PBE predicts that CoFe₃B₄ in Imm2 (under uniaxial strain of +0.5% in the [100] direction) has a maximum first-shell bond length around boron of 1.805 angstrom and an average transverse strain of -0.151 %. PBE predicts that Na2TiWO6 in R3 (-1.5% uniaxial strain along [11-20], other dimensions held) has an average nearest-neighbor distance ⟨dNN⟩ of 1.964 angstrom, a minimum first-shell distance around O of 1.847 angstrom and a maximum first-shell bond length around oxygen of 2.047 angstrom.